{"formula": "C16H6F4N2O2", "sg": "P21/c", "case": "at 4 GPa", "xc": "HSE06+D3(BJ)", "remark": "doubtful: the cell isn't fully relaxed", "effective mass of electrons [m_0]": 3.91}
{"formula": "monoclinic ScGaN2", "sg": "Cm, monoclinic", "case": "on the lattice of ScAlN2", "xc": "DFT (LDA)", "remark": "doubtful", "effective mass of electrons [m_0]": 0.25}
{"formula": "SrCaSn2O6", "sg": "P4/mmm", "xc": "mBJ", "effective mass of electrons [m_0]": 0.27}
{"formula": "C32H22CuN8O4S4", "sg": "P1", "case": "at 4 GPa", "xc": "AK13", "remark": "doubtful", "effective mass of electrons [m_0]": 2.84}
{"formula": "C4H6N2Te3", "sg": "P21/c", "xc": "HSE06+D3", "remark": "doubtful", "effective mass of electrons [m_0]": 2.52}
{"formula": "PbSiCl6", "sg": "Fm-3m", "xc": "DFT (r2SCAN)", "effective mass of electrons [m_0]": 0.34}
{"formula": "triclinic Zn3P2O8", "sg": "P-1, triclinic", "case": "-1.5% uniaxial strain along [010]", "xc": "hybrid DFT (HSE06)", "effective mass of electrons [m_0]": 0.44}
{"formula": "trigonal Zn2Hg2SSe3", "sg": "P3m1, trigonal", "xc": "MVS", "effective mass of electrons [m_0]": 0.14}